rev-vdW-DF2 run on reaction SiCl2OC(CH3)(CHC(CH3)(O))* → acac* + SiCl2* on Sc/Si-terminated ScSi(010) (axes c < a < b), acac: acetylacetonate (remark: the barrier may be too low, as DFT didn't follow the whole path) finished: O-Si distance in the transition state (breaking bond) = 2.31 Å, magnitude of the transition state's imaginary frequency (rigid slab) = 92 cm-1, net Bader charge on the adsorbate in the transition state = -2.04 e, zero-point correction to the forward barrier = -0.04 eV